Relaxed structures from a DFT study of an ordered monolayer of the phosphonic acid C18H39O3P (R-PO(OH)2 → RPO3H* + H*, R = octadecyl, H* on a surface anion) on bare β-Ga2O3(010)

They can include metastable forms, forms that only their symmetry keeps from distorting, and reference structures, such as a clean host or a free molecule. Many lattices were held, and may come from another functional. Learned potentials proposed many of the starting structures, and made any amorphous part.

A slab (54 C, 24 Ga, 117 H, 45 O and 3 P atoms), relaxed in rev-vdW-DF2 with the first 20 atoms held:
243
Lattice="2.8843 11.8541 0 -5.7975 0 0 0 0 54" pbc="T T F"
O -4.342 0.069 1.014
O -4.298 3.641 1.036
O -1.664 3.983 1
O -1.263 7.878 1.001
O 1.372 8.219 1.036
O 1.416 11.791 1.014
Ga -4.383 1.8 1.404
Ga -0.049 4.481 1.366
Ga -2.877 7.38 1.366
Ga 1.456 10.06 1.404
Ga -1.458 0.983 2.488
Ga -2.792 4.064 2.471
Ga -0.135 7.796 2.471
Ga -1.469 10.877 2.488
O 0.099 5.854 2.574
O -3.025 6.006 2.574
O 0.068 2.008 2.723
O -2.979 2.07 2.684
O 0.053 9.79 2.684
O -2.995 9.852 2.723
O -1.494 0.037 4.142
O -1.639 4.062 4.131
O -1.3 7.787 4.103
O 1.292 7.972 4.139
O -1.44 11.843 4.144
O -4.226 3.881 4.163
Ga -0.002 4.898 4.202
Ga -2.933 6.95 4.191
Ga -4.47 1.913 4.279
Ga 1.531 9.963 4.25
Ga -0.133 7.808 5.648
Ga -1.441 1.054 5.69
O -3.022 2.077 5.738
Ga -2.788 4.045 5.712
O -3.006 5.949 5.723
O 0.037 5.89 5.748
O 0.091 9.794 5.681
Ga -1.484 10.818 5.688
O 0.15 1.981 5.81
O -3.076 9.89 5.752
O -1.516 0.029 7.243
Ga -2.984 6.999 7.241
O -1.397 7.883 7.16
O 1.241 7.972 7.228
O -4.226 3.879 7.327
O -1.614 4.052 7.301
Ga 0.014 4.876 7.302
Ga 1.45 9.963 7.262
O -1.389 11.818 7.263
Ga -4.371 1.899 7.35
Ga -0.313 7.934 8.711
O 0.083 9.753 8.691
O -3.003 9.899 8.678
Ga -1.511 1.018 8.81
O 0.188 1.695 8.835
O -2.965 2.117 8.79
O -2.999 5.963 8.809
O 0.104 6.083 8.801
Ga -1.423 10.823 8.82
Ga -2.756 3.996 8.905
H -3.935 6.046 9.145
H -0.412 5.532 9.506
H -3.352 9.368 9.465
H 0.445 1.857 9.827
O -0.958 4.241 10.12
O -1.557 0.005 10.367
O -4.159 4.316 10.387
O -1.336 7.937 10.361
O 1.911 8.271 10.515
O -1.215 11.479 10.551
P 0.276 3.802 11.027
H -3.3 5.582 11.167
P -2.61 7.748 11.21
O 0.305 2.314 11.29
H 0.948 9.391 11.327
P 0.154 11.476 11.284
O -2.787 6.258 11.71
O 0.48 10.074 11.919
H -3.07 1.747 12.173
H 0.01 5.818 12.268
H -2.423 9.707 12.501
C -2.867 0.768 12.645
C 0.151 4.76 12.559
C -2.408 8.634 12.765
H -1.928 4.292 12.978
H -4.936 0.386 13.108
H -1.87 0.824 13.119
H 1.134 4.696 13.059
H 1.311 8.159 13.224
H -1.406 8.426 13.178
C -0.964 4.322 13.515
C -3.974 0.43 13.649
C -3.531 8.294 13.761
H -0.764 3.296 13.875
H -0.909 11.288 14.094
H -3.316 7.321 14.236
H -4.22 2.476 14.293
H -1.172 6.319 14.298
H 1.933 10.35 14.323
C -1.066 5.291 14.696
C -4.066 1.481 14.754
C 2.074 9.373 14.824
H -3.176 5.014 15.087
H -0.039 9.029 15.116
H -0.355 1.14 15.205
H -3.099 1.539 15.294
H -0.111 5.286 15.259
H -2.803 9.468 15.434
C -2.224 5.015 15.656
C 0.878 9.1 15.736
C -5.188 1.199 15.75
H -2.127 3.998 16.085
H -5.039 0.199 16.205
H 0.994 8.11 16.219
H -2.363 7.062 16.344
H 0.548 11.158 16.321
H 0.369 3.25 16.397
C -2.306 6.046 16.783
C 0.684 10.171 16.808
C 0.501 2.249 16.854
H 1.366 5.844 17.146
H -1.428 9.836 17.153
H -1.598 1.933 17.275
H -4.339 2.297 17.41
H -1.363 6.028 17.365
H 1.612 10.258 17.407
C -3.489 5.843 17.73
C -0.493 9.9 17.744
C -0.641 1.985 17.834
H -3.426 4.84 18.196
H -0.367 8.906 18.217
H -0.51 0.986 18.295
H -3.659 0.105 18.355
H -3.637 7.911 18.357
H -0.86 4.043 18.464
C -3.574 6.909 18.824
C -0.651 10.965 18.829
C -0.754 3.043 18.929
H 0.099 6.707 19.19
H -2.763 10.657 19.199
H -2.865 2.764 19.315
H -2.631 6.91 19.407
H 0.287 11.028 19.416
H 0.194 3.08 19.502
C 1.042 6.715 19.774
C -1.821 10.708 19.78
C -1.918 2.805 19.89
H 1.109 5.716 20.248
H -1.704 9.711 20.249
H -4.94 0.916 20.396
H -1.811 1.809 20.362
H 0.877 8.787 20.387
H -2.126 4.872 20.5
C 0.952 7.788 20.86
C -1.952 11.773 20.868
C -2.032 3.875 20.975
H -1.169 7.569 21.234
H 1.73 11.503 21.242
H -4.15 3.623 21.347
H 1.896 7.802 21.44
H -1.01 11.816 21.451
H -1.09 3.909 21.557
C -0.225 7.587 21.815
C 2.675 11.539 21.821
C -3.206 3.655 21.928
H -0.147 6.589 22.289
H -3.023 10.542 22.293
H -0.414 1.752 22.433
H -3.114 2.659 22.404
H -0.405 9.658 22.425
H -3.407 5.724 22.531
C -0.322 0.755 22.907
C -0.32 8.66 22.899
C -3.314 4.729 23.009
H -2.439 0.508 23.285
H -2.438 8.421 23.281
H 0.366 4.485 23.391
H -5.175 0.787 23.487
H 0.626 8.682 23.476
H -2.369 4.762 23.587
C -1.494 0.537 23.864
C -1.492 8.45 23.859
C -4.485 4.515 23.968
H -1.403 7.454 24.336
H 1.482 11.395 24.339
H -4.393 3.519 24.444
H -1.686 2.608 24.471
H -1.689 10.521 24.463
H 1.121 6.585 24.57
C -1.596 1.611 24.947
C -1.594 9.525 24.94
C 1.214 5.59 25.048
H -3.713 1.374 25.335
H 2.09 9.269 25.332
H -0.901 5.35 25.442
H -0.649 1.64 25.522
H -0.645 9.558 25.513
H -3.635 5.621 25.621
C -2.764 1.399 25.909
C -2.76 9.309 25.905
C 0.048 5.378 26.013
H -2.675 0.402 26.383
H -2.659 8.316 26.387
H -2.952 3.469 26.519
H 0.141 4.381 26.488
H -2.974 11.38 26.5
H -0.145 7.447 26.624
C -2.856 2.473 26.994
C -2.864 10.389 26.982
C -0.044 6.451 27.098
H -4.968 2.228 27.403
H 0.825 10.12 27.393
H -2.154 6.202 27.511
H -1.911 10.434 27.546
H -1.903 2.501 27.559
H 0.91 6.483 27.661
C -4.014 2.257 27.968
C 1.779 10.164 27.958
C -1.199 6.229 28.074
H -3.916 1.262 28.442
H 1.89 9.172 28.437
H -1.098 5.231 28.542
H -1.322 0.376 28.559
H -4.207 4.323 28.579
H -1.394 8.29 28.698
C 1.674 11.24 29.04
C -4.105 3.329 29.055
C -1.288 7.294 29.167
H -0.43 3.07 29.49
H -0.448 10.963 29.468
H -3.151 3.359 29.616
H -3.409 7.025 29.606
H 2.625 11.283 29.603
H -0.333 7.322 29.725
C 0.534 3.098 30.025
C 0.515 11 30.006
C -2.443 7.053 30.139
H 0.632 10.039 30.534
H -5.152 2.136 30.552
H -2.327 6.087 30.659
H 0.474 3.893 30.785
H 0.444 11.795 30.765
H -2.505 7.843 30.904

A slab (54 C, 24 Ga, 117 H, 45 O and 3 P atoms), relaxed in rev-vdW-DF2 with the first 20 atoms held:
243
Lattice="2.8843 11.8541 0 -5.7975 0 0 0 0 54" pbc="T T F"
O -4.342 0.069 1.014
O -4.298 3.641 1.036
O -1.664 3.983 1
O -1.263 7.878 1.001
O 1.372 8.219 1.036
O 1.416 11.791 1.014
Ga -4.383 1.8 1.404
Ga -0.049 4.481 1.366
Ga -2.877 7.38 1.366
Ga 1.456 10.06 1.404
Ga -1.458 0.983 2.488
Ga -2.792 4.064 2.471
Ga -0.135 7.796 2.471
Ga -1.469 10.877 2.488
O 0.099 5.854 2.574
O -3.025 6.006 2.574
O 0.068 2.008 2.723
O -2.979 2.07 2.684
O 0.053 9.79 2.684
O -2.995 9.852 2.723
O -1.497 0.027 4.139
O -4.216 3.898 4.149
O -1.631 4.087 4.134
O -1.3 7.777 4.11
O 1.29 7.958 4.142
O -1.434 11.841 4.134
Ga -4.456 1.921 4.246
Ga 0.009 4.915 4.223
Ga -2.933 6.939 4.207
Ga 1.527 9.95 4.245
Ga -1.439 1.05 5.683
O 0.142 1.997 5.748
O -3.012 2.088 5.693
Ga -2.773 4.056 5.712
Ga -0.139 7.801 5.659
O 0.098 9.775 5.682
O -3.074 9.88 5.738
Ga -1.478 10.79 5.659
O 0.041 5.893 5.79
O -2.999 5.956 5.76
Ga -4.38 1.874 7.235
O -1.417 7.879 7.184
O -1.391 11.806 7.207
O -1.484 0.052 7.25
O -4.226 3.886 7.296
O -1.596 4.052 7.324
Ga -2.992 6.95 7.32
O 1.273 7.996 7.265
Ga 1.487 9.991 7.258
Ga 0.02 4.912 7.384
O -3.018 2.03 8.648
O 0.207 1.689 8.749
Ga -0.285 8.001 8.688
O 0.113 9.826 8.677
O -2.986 10.008 8.701
Ga -1.501 1.053 8.831
O 0.119 6.157 8.832
Ga -1.387 10.907 8.818
Ga -2.811 3.89 8.86
O -2.954 5.85 8.889
H 0.54 2.354 9.433
H -3.709 6.108 9.468
H -3.312 9.454 9.474
H -0.114 5.892 9.818
O -4.731 3.688 10.144
O -1.498 3.476 10.318
O -1.317 8.158 10.328
O -1.506 0.163 10.48
O 1.947 8.351 10.554
O -1.159 11.591 10.558
P -0.191 4.014 10.988
O -0.329 5.535 11.208
P -2.537 7.907 11.233
H 1.039 9.35 11.227
P 0.195 11.477 11.308
H -1.704 5.946 11.509
O -2.648 6.391 11.633
O 0.507 10.033 11.803
H 0.213 2.21 12.538
H -2.837 1.62 12.581
C 0.037 3.295 12.63
H -2.111 9.855 12.552
C -2.828 0.547 12.847
H -3.647 3.765 12.792
C -2.326 8.798 12.789
H -0.289 8.144 13.146
H -0.902 3.446 13.194
H 1.086 5.112 13.152
H -3.806 0.308 13.304
H -0.711 0.375 13.28
C -4.588 4.027 13.311
H -3.311 8.771 13.292
C -1.245 8.191 13.694
C -1.673 0.197 13.798
H -1.52 7.15 13.942
H 1.181 10.968 14.011
H -0.907 10.062 14.733
C -4.452 3.771 14.81
H -1.673 2.055 14.923
H -2.393 4.434 14.913
H -4.239 2.703 15.008
C -1.064 8.993 14.982
C -1.69 0.966 15.116
H -3.58 5.706 15.216
H 0.381 3.992 15.31
H 1.046 8.621 15.279
H -5.363 0.755 15.442
C -3.354 4.641 15.426
H -2.002 8.955 15.572
H -2.638 0.761 15.652
C 0.101 8.511 15.849
C -0.505 0.588 16.006
H -0.009 7.427 16.053
H 2.347 11.356 16.223
C -3.176 4.448 16.93
H -1.106 5.075 17.004
H 0.205 10.363 16.962
H -0.472 2.458 17.089
H -2.966 3.382 17.145
C 0.206 9.274 17.17
C -0.45 1.373 17.314
H -2.265 6.378 17.308
H -4.129 4.681 17.445
H -3.444 9.131 17.407
C -2.059 5.309 17.521
H -4.103 1.259 17.552
H -0.705 9.083 17.77
H -1.363 1.165 17.906
C 1.44 8.929 18.003
C -5.011 1.066 18.157
H 1.452 7.842 18.222
H -2.103 11.84 18.406
C -1.877 5.115 19.026
H 0.209 5.685 19.105
H 1.441 10.8 19.088
H -5.002 2.968 19.183
H -1.695 4.042 19.237
C 1.507 9.716 19.312
C -4.945 1.892 19.44
H -0.916 7.018 19.41
H -2.824 5.37 19.543
H -2.136 9.68 19.524
H -2.793 1.852 19.643
C -0.738 5.944 19.619
H 0.614 9.48 19.923
H -0.041 1.678 20.059
C -3.03 9.452 20.137
C -3.684 1.643 20.267
H -2.967 8.373 20.382
H -3.622 0.57 20.537
C -0.565 5.741 21.125
H 1.527 6.286 21.21
H 2.733 11.348 21.18
H -3.692 3.566 21.259
H -0.399 4.665 21.332
C -2.977 10.271 21.427
C -3.62 2.494 21.534
H 0.416 7.63 21.519
H -1.511 6.007 21.639
H -0.822 10.278 21.629
H -1.466 2.487 21.727
C 0.582 6.554 21.724
H 1.934 10.03 22.047
H -4.507 2.28 22.163
C -1.71 10.043 22.25
C -2.352 2.27 22.356
H -1.626 8.969 22.51
H -2.275 1.199 22.631
C 0.751 6.345 23.229
H -4.642 0.098 23.271
H -2.361 4.196 23.344
H -2.953 6.887 23.318
H 0.916 5.269 23.434
C -1.664 10.879 23.53
C -2.292 3.124 23.621
H 1.735 8.232 23.623
H -0.194 6.613 23.742
H 0.491 10.905 23.733
H -0.138 3.114 23.823
C -3.899 7.156 23.83
H -3.181 2.912 24.247
H -2.548 10.639 24.152
C -1.027 2.897 24.448
C -0.394 10.667 24.355
H -0.303 9.594 24.619
H -0.953 1.824 24.719
C -3.732 6.951 25.335
H -3.336 0.725 25.369
H -1.035 4.817 25.448
H -1.641 7.503 25.423
H -3.565 5.876 25.543
C -0.356 11.506 25.631
C -0.97 3.744 25.718
H -2.757 8.842 25.737
H 1.119 7.217 25.847
H 1.798 11.543 25.847
H -4.614 3.733 25.929
C -2.588 7.766 25.939
H -1.862 3.53 26.34
H -1.242 11.266 26.251
C 0.292 3.507 26.547
C 0.91 11.298 26.462
H 1.004 10.225 26.723
H 0.366 2.431 26.802
C -2.418 7.551 27.442
H -2.043 1.352 27.483
H -0.328 8.101 27.533
H 0.286 5.412 27.575
H -2.252 6.475 27.642
C -1.947 0.279 27.742
C 0.342 4.335 27.83
H -1.44 9.439 27.86
H -5.593 0.322 27.976
H -3.365 7.814 27.955
H -3.305 4.325 28.074
C -1.273 8.36 28.051
H -2.839 0.034 28.352
H -0.558 4.117 28.438
C -0.688 0.069 28.582
C -4.205 4.077 28.671
H 2.294 10.848 28.834
H -4.131 2.994 28.893
H -0.759 1.966 29.614
C -1.099 8.133 29.553
H -0.946 7.054 29.74
H 1.017 8.658 29.656
H -4.235 5.946 29.755
C -0.671 0.893 29.87
C -4.173 4.865 29.981
H -0.083 10.011 30.011
H -4.304 0.921 30.142
H -2.038 8.403 30.074
C 0.065 8.927 30.147
H -2.009 4.844 30.255
H -1.569 0.649 30.468
H 0.721 4.623 30.571
C -5.213 0.662 30.71
C -2.923 4.582 30.814
H -2.243 11.457 31.009
H -2.856 3.513 31.077
H 0.182 8.734 31.225
H -5.218 1.27 31.628
H -2.918 5.161 31.751

A slab (54 C, 24 Ga, 117 H, 45 O and 3 P atoms), relaxed in rev-vdW-DF2 with the first 20 atoms held:
243
Lattice="2.8843 11.8541 0 -5.7975 0 0 0 0 54" pbc="T T F"
O -4.342 0.069 1.014
O -4.298 3.641 1.036
O -1.664 3.983 1
O -1.263 7.878 1.001
O 1.372 8.219 1.036
O 1.416 11.791 1.014
Ga -4.383 1.8 1.404
Ga -0.049 4.481 1.366
Ga -2.877 7.38 1.366
Ga 1.456 10.06 1.404
Ga -1.458 0.983 2.488
Ga -2.792 4.064 2.471
Ga -0.135 7.796 2.471
Ga -1.469 10.877 2.488
O 0.099 5.854 2.574
O -3.025 6.006 2.574
O 0.068 2.008 2.723
O -2.979 2.07 2.684
O 0.053 9.79 2.684
O -2.995 9.852 2.723
O -1.498 0.032 4.145
O -1.635 4.07 4.126
O -1.293 7.785 4.117
O 1.292 7.965 4.148
O -1.436 11.842 4.133
O -4.223 3.89 4.158
Ga 0 4.909 4.21
Ga -2.93 6.951 4.2
Ga 1.529 9.954 4.243
Ga -4.47 1.916 4.261
Ga -1.454 1.051 5.695
O -3.031 2.079 5.714
Ga -2.787 4.046 5.703
O -2.981 5.953 5.74
Ga -0.136 7.801 5.682
O 0.105 9.785 5.69
O -3.067 9.885 5.734
Ga -1.475 10.805 5.666
O 0.13 1.992 5.772
O 0.04 5.886 5.768
O -1.336 7.909 7.232
Ga 1.475 9.965 7.244
O -1.368 11.85 7.205
O -1.507 0.031 7.261
Ga -4.397 1.909 7.286
O -4.259 3.876 7.316
O -1.65 4.01 7.302
Ga -0.032 4.86 7.32
Ga -2.901 6.96 7.283
O 1.318 7.961 7.274
O -2.944 9.989 8.645
O 0.105 1.758 8.746
O 0.143 9.787 8.693
Ga -1.561 0.997 8.848
O -3.03 2.086 8.77
O -2.94 5.884 8.82
O -0.046 6.043 8.798
Ga -0.104 7.934 8.799
Ga -1.317 10.881 8.769
Ga -2.861 3.967 8.9
H -2.701 9.073 8.912
H -3.632 6.23 9.447
H -0.571 5.563 9.502
H -5.329 1.829 9.677
O -1.719 8.112 10.136
O -1.084 4.115 10.2
O 1.526 7.731 10.249
O -4.276 4.291 10.375
O -1.333 11.648 10.441
O -1.68 0.032 10.474
P 0.204 3.806 11.011
P -3.005 8.192 10.992
H 2.248 10.361 10.954
P -2.993 0.195 11.332
O 0.328 2.257 11.265
H -4.428 1.985 11.591
O -3.206 9.658 11.569
O -3.199 1.6 11.871
H -2.795 6.17 12.191
H -0.126 9.873 12.347
C -2.773 7.233 12.495
H -0.133 5.582 12.626
C -0.012 4.487 12.672
C -0.051 10.907 12.729
H -1.758 7.45 12.874
H -1.233 2.731 13.026
H -2.147 4.219 12.998
H 0.959 7.379 13.119
H 0.931 4.274 13.208
H 0.933 11.011 13.22
H -2.153 11.212 13.155
C -1.199 3.781 13.357
C -3.835 7.536 13.557
C -1.195 11.245 13.701
H 2.012 8.604 13.828
H -3.95 0.43 14.053
H -3.664 5.613 14.547
H -1.36 9.26 14.573
C -3.693 6.685 14.818
C -1.156 3.791 14.886
C -1.276 10.312 14.909
H -2.105 1.863 15.092
H -3.235 3.219 15.102
H -0.164 3.43 15.226
H 2.396 10.532 15.242
H -1.262 4.82 15.277
H 0 6.751 15.278
H -2.722 6.903 15.305
C -2.244 2.893 15.479
H -0.334 10.373 15.491
C 0.961 6.928 15.801
C -2.461 10.657 15.816
H 0.949 7.994 16.1
H -2.412 11.73 16.086
H 1.081 4.983 16.739
H -2.52 8.742 16.833
C -2.269 2.865 17.006
C 1.016 6.046 17.046
C -2.531 9.82 17.093
H -3.207 0.924 17.228
H -4.346 2.278 17.152
H -1.284 2.528 17.386
H -2.41 3.895 17.389
H -1.119 6.035 17.37
H 1.121 9.936 17.352
C -3.368 1.965 17.573
H -3.854 6.259 17.613
H -1.615 9.994 17.692
C -0.198 6.233 17.954
C 2.036 10.119 17.95
H 2.018 11.197 18.208
H -0.264 7.292 18.271
H -0.096 4.274 18.868
H -3.753 8.211 18.972
C -3.448 1.993 19.099
H 0.252 1.486 19.232
C -0.187 5.332 19.187
C 1.975 9.287 19.231
H -4.459 0.093 19.358
H -3.571 3.041 19.436
H -2.333 5.271 19.441
H -0.179 9.316 19.441
H -2.484 1.647 19.524
C -4.586 1.148 19.672
H 0.715 5.547 19.794
H -2.929 9.505 19.849
C -1.436 5.492 20.053
C 0.714 9.522 20.063
H 0.649 10.592 20.344
H -1.536 6.551 20.364
H -1.329 3.539 20.981
H 0.751 7.591 21.039
C -4.68 1.22 21.197
H -0.997 0.786 21.323
C -1.441 4.597 21.291
C 0.66 8.659 21.324
H -4.77 2.28 21.505
H -3.591 4.508 21.505
H -1.496 8.633 21.521
H -2.87 11.216 21.488
H -3.732 0.853 21.638
C -0.052 0.426 21.778
H -0.555 4.829 21.915
H 1.544 8.879 21.954
C -2.708 4.749 22.131
C -0.611 8.853 22.151
H -2.828 5.81 22.426
H -0.702 9.918 22.445
H -2.604 2.81 23.089
H -0.549 6.912 23.109
C -0.158 0.529 23.3
H -2.281 0.128 23.428
C -2.724 3.872 23.381
C -0.653 7.976 23.402
H -0.239 1.595 23.59
H -4.875 3.775 23.576
H -2.807 7.912 23.607
H 1.622 10.544 23.595
H -5.016 0.158 23.757
C 1.543 11.61 23.884
H -1.846 4.117 24.012
H 0.229 8.202 24.033
C -4 4.032 24.205
C -1.924 8.151 24.232
H -4.128 5.098 24.479
H -2.031 9.216 24.519
H -3.904 2.112 25.205
H -1.836 6.218 25.207
C 1.44 11.714 25.405
C -4.023 3.181 25.474
C -1.948 7.284 25.491
H -0.684 11.322 25.535
H -1.519 0.926 25.696
H -0.378 3.083 25.669
H 1.698 7.205 25.709
H 0.329 9.88 25.702
H 2.379 11.339 25.86
C 0.255 10.947 25.991
H -3.147 3.438 26.102
H -1.064 7.525 26.114
C 0.496 3.36 26.291
C -3.215 7.456 26.327
H 0.365 4.434 26.534
H -3.329 8.524 26.603
H -5.205 1.471 27.349
H -3.104 5.536 27.324
C 0.153 11.053 27.512
C 0.474 2.547 27.585
C -3.226 6.603 27.596
H -1.973 10.677 27.642
H -2.798 0.266 27.801
H -1.676 2.439 27.795
H 0.421 6.499 27.817
H -0.973 9.227 27.812
H 1.09 10.671 27.966
C -1.038 10.296 28.099
H -4.446 2.824 28.202
H -2.344 6.861 28.214
C -0.803 2.752 28.4
C 1.302 6.772 28.431
H -0.942 3.834 28.594
H 1.173 7.841 28.69
H -0.683 0.914 29.532
H -4.361 4.871 29.452
C -1.144 10.405 29.621
C -0.814 1.995 29.728
C 1.299 5.937 29.713
H -3.295 10.074 29.767
H -0.868 5.815 29.943
H -2.322 8.595 29.942
H -1.189 11.472 29.906
H -2.981 1.897 29.957
H -0.219 10.006 30.079
C -2.358 9.67 30.187
H 0.062 2.305 30.329
H -3.624 6.215 30.33
C -2.096 2.224 30.528
C 0.019 6.108 30.531
H -2.23 3.294 30.762
H -0.119 7.16 30.835
H -2.417 9.762 31.283
H 0.032 5.493 31.444
H -2.089 1.669 31.479

A slab (54 C, 24 Ga, 117 H, 45 O and 3 P atoms), relaxed in rev-vdW-DF2 with the first 20 atoms held:
243
Lattice="2.8843 11.8541 0 -5.7975 0 0 0 0 54" pbc="T T F"
O -4.342 0.069 1.014
O -4.298 3.641 1.036
O -1.664 3.983 1
O -1.263 7.878 1.001
O 1.372 8.219 1.036
O 1.416 11.791 1.014
Ga -4.383 1.8 1.404
Ga -0.049 4.481 1.366
Ga -2.877 7.38 1.366
Ga 1.456 10.06 1.404
Ga -1.458 0.983 2.488
Ga -2.792 4.064 2.471
Ga -0.135 7.796 2.471
Ga -1.469 10.877 2.488
O 0.099 5.854 2.574
O -3.025 6.006 2.574
O 0.068 2.008 2.723
O -2.979 2.07 2.684
O 0.053 9.79 2.684
O -2.995 9.852 2.723
O -1.486 0.029 4.149
O -4.225 3.881 4.146
O -1.635 4.066 4.105
O -1.288 7.8 4.112
Ga -0.001 4.907 4.195
Ga -2.923 6.962 4.198
O 1.299 7.98 4.152
O -1.442 11.819 4.153
Ga -4.462 1.89 4.256
Ga 1.539 9.96 4.271
Ga -2.814 4.058 5.645
Ga -1.44 1.036 5.705
O -3.026 2.045 5.695
O 0.05 5.888 5.739
O -2.972 5.983 5.742
Ga -0.12 7.81 5.667
O 0.111 9.807 5.718
Ga -1.479 10.803 5.712
O 0.146 1.975 5.77
O -3.079 9.887 5.797
O -4.209 3.896 7.213
O -1.644 4.001 7.2
O -1.312 7.883 7.22
O -1.448 0.064 7.318
Ga -4.372 1.866 7.271
Ga -0.017 4.811 7.254
Ga -2.918 7.025 7.283
O 1.273 7.958 7.256
Ga 1.474 9.979 7.337
O -1.444 11.797 7.298
O -3.046 2.091 8.694
O 0.053 2.195 8.66
Ga -2.865 4.015 8.699
Ga -0.104 7.868 8.729
O -2.953 9.729 8.746
O 0.117 9.794 8.747
Ga -1.487 1.15 8.827
O -2.932 5.949 8.811
O -0.015 5.858 8.79
Ga -1.408 10.787 8.873
H -0.674 5.517 9.442
H 0.49 2.412 9.515
H -3.441 6.419 9.545
H -3.317 9.483 9.642
O -4.627 0.029 10.337
O -1.639 3.919 10.321
O 1.475 7.645 10.291
O -0.978 7.737 10.497
O -1.351 0.469 10.553
O -4.088 4.015 10.608
H 0.768 5.257 11.299
P 0.323 7.451 11.301
P 2.801 11.63 11.269
H -2.318 1.533 11.407
P -2.77 3.719 11.37
O -3.246 10.192 11.571
O 0.349 5.97 11.883
O -2.725 2.261 11.977
H 0.419 1.831 12.36
H -2.388 5.784 12.43
H 0.422 9.519 12.382
C 0.186 0.812 12.72
C -2.59 4.768 12.816
C 0.362 8.485 12.763
H -3.57 0.179 13.106
H -3.326 8.232 13.129
H -0.549 4.163 13.246
H -0.781 0.874 13.252
H -3.574 4.809 13.317
H -0.618 8.365 13.262
C -4.511 0.318 13.666
C 1.532 8.195 13.71
C -1.496 4.318 13.791
H 1.434 7.175 14.125
H -1.901 11.182 14.074
H -1.773 3.344 14.233
H -4.13 2.324 14.355
H -1.082 6.339 14.428
H 1.694 10.227 14.413
C -4.298 1.323 14.798
C 1.609 9.212 14.848
C -1.283 5.354 14.892
H -2.198 0.94 15.15
H -2.072 8.96 15.212
H 0.802 4.925 15.275
H -5.233 1.408 15.389
H 0.661 9.202 15.424
H -2.223 5.476 15.468
C -3.137 0.999 15.736
C -0.143 5.012 15.849
C -3.015 8.961 15.795
H -3.1 7.945 16.231
H -0.394 11.85 16.183
H -0.315 4.017 16.302
H -2.872 3.046 16.386
H 0.16 7.056 16.487
H -2.82 11.004 16.484
C -2.984 2.042 16.844
C 0.024 6.059 16.95
C -2.908 9.99 16.921
H -0.87 1.751 17.209
H -3.666 5.733 17.324
H -0.791 9.719 17.284
H -3.924 2.087 17.43
H -0.916 6.125 17.532
H 1.945 9.996 17.503
C -1.813 1.788 17.791
C 1.187 5.784 17.901
C -1.733 9.74 17.867
H -1.919 0.788 18.255
H -1.829 8.733 18.318
H -1.597 3.85 18.417
H 1.062 4.785 18.364
H 1.421 7.842 18.527
H -1.521 11.793 18.523
C -1.692 2.85 18.884
C 1.316 6.843 18.995
C -1.616 10.786 18.976
H 0.425 2.591 19.252
H 0.501 10.513 19.341
H -2.366 6.571 19.368
H -2.634 2.881 19.468
H 0.374 6.883 19.577
H -2.558 10.809 19.56
C -0.517 2.621 19.835
C -3.311 6.605 19.948
C -0.441 10.546 19.924
H -0.611 1.623 20.305
H -3.411 5.607 20.417
H -0.54 9.545 20.389
H -0.313 4.688 20.451
H -3.109 0.753 20.55
H -3.104 8.67 20.563
C -0.404 3.689 20.923
C -3.198 7.672 21.035
C -0.319 11.607 21.018
H -4.084 3.438 21.291
H -1.081 7.418 21.411
H 1.798 11.343 21.384
H -1.347 3.719 21.505
H 1.655 7.704 21.615
H -1.261 11.639 21.603
C 0.771 3.467 21.874
C -2.026 7.449 21.99
C 0.857 11.377 21.968
H -5.117 2.469 22.346
H 0.761 10.38 22.441
H 0.971 5.535 22.488
H -2.12 6.451 22.463
H -1.816 1.59 22.578
H -1.827 9.516 22.602
C 0.883 4.537 22.96
C -1.91 0.594 23.053
C -1.92 8.519 23.076
H -2.796 4.292 23.328
H -5.59 0.336 23.425
H -0.059 4.565 23.544
H 0.196 8.267 23.454
H -2.853 0.628 23.635
H -2.865 8.549 23.654
C -3.738 4.318 23.911
C -0.736 0.372 24.006
C -0.749 8.298 24.033
H -3.825 3.319 24.381
H -3.54 6.384 24.53
H -0.842 7.301 24.506
H 2.053 11.23 24.483
H -0.527 2.441 24.611
H -0.547 10.366 24.645
C -3.63 5.385 24.999
C -0.624 1.446 25.088
C -0.642 9.369 25.118
H -1.512 5.14 25.373
H -4.306 1.189 25.472
H 1.474 9.114 25.499
H 1.223 5.411 25.58
H -1.57 1.482 25.665
H -1.588 9.4 25.695
C -5.253 1.223 26.048
C -2.456 5.162 25.953
C 0.528 9.145 26.076
H -2.545 4.161 26.418
H -5.351 0.226 26.521
H 0.431 8.147 26.547
H -2.252 7.225 26.584
H 0.755 3.289 26.663
H 0.739 11.21 26.694
C -2.353 6.224 27.048
C -5.147 2.292 27.135
C 0.634 10.213 27.164
H -0.24 5.964 27.444
H -3.035 2.033 27.533
H -3.303 6.252 27.618
H -3.053 9.941 27.559
H -0.3 2.328 27.704
H -0.316 10.249 27.734
C -1.191 5.99 28.014
C -3.987 2.059 28.102
C 1.795 9.978 28.13
H -1.291 4.988 28.474
H -4.089 1.057 28.562
H 1.688 8.981 28.599
H -3.777 4.114 28.744
H -0.985 8.046 28.652
H -0.868 0.183 28.753
C -1.09 7.046 29.115
C -3.886 3.114 29.204
C 1.907 11.042 29.223
H 1.034 6.776 29.536
H -1.764 2.835 29.63
H -1.767 10.76 29.639
H -2.041 7.073 29.68
H -4.838 3.142 29.768
H 0.958 11.079 29.792
C 0.072 6.796 30.076
C -2.727 2.857 30.167
C -2.727 10.79 30.182
H -0.038 5.824 30.586
H -2.842 1.885 30.675
H -2.842 9.823 30.699
H 0.138 7.578 30.849
H -2.66 3.637 30.943
H -2.653 11.576 30.95
